Calculated properties

Formula & Case & Functional & Remark & ΔE‡ relative to the separated reactants [eV] & ΔE‡ (from the adsorbed state) [eV] & ΔE_TS, inhibited minus uninhibited surface, each at its best site [eV] \\
\hline
bare (0001) face of ruthenium & reaction Ru(EtCp)2 → C14H17Ru* + H* (by C-H scission; Ru(EtCp)2 = bis(ethylcyclopentadienyl)ruthenium) at a full inhibitor layer of butylamine (bound by BuNH2 → C4H10N* + ½ H2; 2.5 per nm²), less one molecule per cell,, 1.57 nm² supercell & optB88-vdW//r2SCAN+rVV10 & not checked against measurements; a higher saddle may lie on the way; an unconfirmed saddle; the inhibitors move aside, over an unknown barrier & -1.02 & 0.19 & 0.65 \\